Computed values

LaIrGe₃ in I4mm, r2SCAN structure by DFT (PBEsol) -> ρ₀λ product along a (constant mean free path approximation) 24.4 ×10⁻¹⁶ Ω m², ρ₀λ product along c (constant mean free path approximation) 17.8 ×10⁻¹⁶ Ω m², resistivity scaling figure of merit ρλ (constant-λ approximation, from orientation-averaged σ) 21.7 ×10⁻¹⁶ Ω m²
Si-C bond oxidation by H₂O₂(aq) (low-k organosilicate, cluster model Si(OH)₃-CH₃), 3 further explicit waters, etchant at 1 mol/L, multistep oxidation by PBE0-D3(BJ)/SMD//B3LYP-D4 (remark: this method missed its lab check; the change with temperature is unreliable) -> log10 of the pseudo-first-order Eyring rate constant per bond in s⁻¹ at 80 °C and 1 mol/L etchant -12.3
SrAg₂ in Imma, r2SCAN structure, axes a < b < c by r2SCAN with spin–orbit coupling -> ρ₀λ product along a (constant mean free path approximation) 15.7 ×10⁻¹⁶ Ω m², b-axis ρ₀λ figure of merit in the constant-mean-free-path approximation 23.1 ×10⁻¹⁶ Ω m², ρ₀λ product along c (constant mean free path approximation) 18.7 ×10⁻¹⁶ Ω m², resistivity scaling figure of merit ρλ (constant-λ approximation, from orientation-averaged σ) 18.7 ×10⁻¹⁶ Ω m²
antipolar Pbca ZrO₂ (100) slab in vacuum (6 cation layers), indexed on a 10.1 × 5.3 × 5.1 Å cell, 2×1 cell, bare by r2SCAN+rVV10 (remark: not checked against measurements) -> surface energy (mean of both faces) 2.00 J/m^2, E − E(bulk monoclinic P21/c) 579.1 meV per cation, parent-crystal ΔE vs. bulk monoclinic (P21/c) 21.0 meV per cation, magnitude of the vacuum-level offset between the two faces 0.00 eV